First-principles data

crystal; space group; method; result
Lu2MoO5 (lutetium molybdenum oxide); No. 12; r2SCAN; volume 12.6 Å^3/atom
Sc6ReAs2 (scandium rhenium arsenide); No. 189; derived from VASP (r2SCAN) and from the RPA on formation and cohesion (on r2SCAN's orbitals); random-phase approximation energy of formation relative to the DFT value 0.04 eV/atom